Formula & Space group & Case & Functional & Remark & Result \\
\hline
ScSnSbSe4 & - & sheet & DFT-r2SCAN & doubtful & ionisation energy 5.03 eV \\
Mn6RuPdN2 & P4/mmm & - & DFT-r2SCAN & - & computed E_gap 0.00 eV \\
SnSiC2 & R3m & +2.4% biaxial strain in the (0001) plane & DFT-PBEsol & without LO-TO splitting & highest Γ-point phonon frequency 789 1/cm \\
CuSn & P4/mmm & - & DFT-r2SCAN & - & average DOS within approximately ±0.2 eV of the Fermi level 0.362 states/eV per atom \\